DFT results

At the PBE level, CoPdP in P-62m shows a ρ<sub>calc</sub> of 8.80 g/cm³, an energy above the lowest-energy combination of other phases of 101 meV/atom, an E<sub>coh</sub> per atom of 4.58 eV per atom and a DOS(E<sub>F</sub>) of 0.32 per eV per atom. According to PBE, α-yttrium trialuminide has a calculated VBM–CBM gap of 0.0 eV. At the r²SCAN+rVV10 level, Ce<sub>2</sub>CdN<sub>2</sub>Te<sub>2</sub> in P4<sub>2</sub>/nmc shows a net spin moment of 0.0 μB/atom. According to r²SCAN, Ca<sub>2</sub>RhAg in Fm-3m has an average volume per atom of 22 Å^3/atom. According to r²SCAN+U, CrVO<sub>3</sub> in R-3 has a ρ<sub>calc</sub> of 5.05 g/cm³. According to r²SCAN+rVV10, indium fluoride (InF<sub>3</sub>) in R-3c has a net spin moment of 0.0 μB/atom. At the PBE level, ordered K<sub>0.5</sub>Na<sub>0.5</sub>CrS<sub>2</sub> in Imma shows a net spin moment of 0.8 μB/atom. According to r²SCAN+D4, C5H2NBrCl4 in P1 has a formation energy per atom of 0.0 eV per atom. According to PBE, Ta<sub>5</sub>Ga<sub>3</sub>C in P6<sub>3</sub>/mcm has a calculated VBM–CBM gap of 0.0 eV. At the r²SCAN level, La<sub>2</sub>Fe<sub>2</sub>Cl in P6<sub>3</sub>/mmc shows a formation energy per atom of -0.7 eV per atom. At the r²SCAN level, trimanganese silicide (Mn<sub>3</sub>Si) in P6<sub>3</sub>/mmc shows a ρ<sub>calc</sub> of 6.36 g/cm³, an E<sub>coh</sub> per atom of 3.80 eV per atom and a DOS(E<sub>F</sub>) of 0.49 per eV per atom. As measured, Mn3Si (cubic, Fm-3m) has a density of 6.6 g/cm³. At the r²SCAN level, GdPdSb in P6<sub>3</sub>mc shows a maximum magnetic moment on an individual atom of 7.07 μB, a spontaneous magnetization of 0.00 T, an unsigned degree of spin polarisation at E<sub>F</sub> of 0.0 % and a magnetic energy difference ΔE = E<sub>other</sub> − E<sub>FM</sub> (lowest-energy other order) of -3 meV per magnetic atom. At the PBE level, NaVCl<sub>3</sub> in Pnnm shows an average volume per atom of 25 Å^3/atom. According to r²SCAN, BaNiO3-type barium zirconium selenide has an average volume per atom of 29 Å^3/atom. At the r²SCAN level, HfNiGa in Pnma shows a net spin moment of 0.0 μB/atom. According to r²SCAN+rVV10, chromium carbodiimide (Cr<sub>2</sub>(CN<sub>2</sub>)<sub>3</sub>) in C2/m has a net spin moment of 0.0 μB/atom. According to r²SCAN, NaZr<sub>2</sub>VF<sub>11</sub> in C2/m has a net spin moment of 0.0 μB/atom. At the r²SCAN+U level, iron(II) phosphite (FeHPO<sub>3</sub>) in Pmn2<sub>1</sub> shows a maximum magnetic moment on an individual atom of 3.39 μB, a spontaneous magnetization of 0.00 T and a magnetic energy difference ΔE = E<sub>other</sub> − E<sub>FM</sub> (lowest-energy other order) of -8.3 meV per magnetic atom. At the PBE level, LiCuMnS<sub>2</sub> in P2<sub>1</sub>/m shows a ρ<sub>calc</sub> of 3.83 g/cm³, an energy above the lowest-energy combination of other phases of 25 meV/atom and an E<sub>coh</sub> per atom of 3.74 eV per atom. According to r²SCAN, Li<sub>2</sub>MnOSe in Imma has an average volume per atom of 13 Å^3/atom. According to HSE06, CaBe<sub>2</sub>AsP in Pnma has a calculated E<sub>g</sub> (direct) of 1.14 eV. At the r²SCAN+U level, Tl<sub>2</sub>CuNiCl<sub>6</sub> in Cmcm shows a maximum magnetic moment on an individual atom of 1.61 μB, a spontaneous magnetization of 0.00 T and a magnetic energy difference ΔE = E<sub>other</sub> − E<sub>FM</sub> (lowest-energy other order) of -16.5 meV per magnetic atom. At the PBE level, orthorhombic MnFeP shows a calculated VBM–CBM gap of 0.0 eV. According to r²SCAN+D4, NbTeSe in P3m1 has a ρ<sub>calc</sub> of 6.69 g/cm³, an energy above the lowest-energy combination of other phases of 50 meV/atom and a DOS(E<sub>F</sub>) of 0.72 per eV per atom. According to r²SCAN, NiMnCr<sub>2</sub>O<sub>6</sub> in R3 (remark: the magnetic order is undecided) has a maximum magnetic moment on an individual atom of 2.65 μB, a spontaneous magnetization of 0.00 T and a magnetic energy difference ΔE = E<sub>other</sub> − E<sub>FM</sub> (lowest-energy other order) of -55 meV per magnetic atom. At the r²SCAN+rVV10 level, RaTiS<sub>3</sub> in Cmc2<sub>1</sub> shows an average volume per atom of 24 Å^3/atom. At the PBEsol level, α-EuB<sub>3</sub>O<sub>6</sub> shows an energy to promote an f electron to empty band states (Hubbard-I limit) of 9.3 eV. At the r²SCAN level, Li<sub>2</sub>SrH<sub>4</sub> in Cmmm shows a formation energy per atom of -0.5 eV per atom. At the r²SCAN with independent particles and HSE06's gap, where absorption reaches 1 per μm level, RbLaO<sub>2</sub> in R-3m (gap: HSE06, wavelength: 589, thickness: 500) shows an absorption onset (α = 1 μm⁻¹) of 4.92 eV. According to HSE06, NaLi<sub>2</sub>NbO<sub>4</sub> in P3<sub>1</sub>21 has a formation energy per atom of -2.4 eV per atom. According to r²SCAN+rVV10, RbFeBr<sub>4</sub> in I4<sub>1</sub>/a has a formation energy per atom of -1.2 eV per atom. According to DD-r²SCANH with spin-orbit coupling, TlGa<sub>2</sub>ClF<sub>6</sub> in Cm has a DD-r2SCANH minimum direct gap minus fundamental gap of 0.00 eV.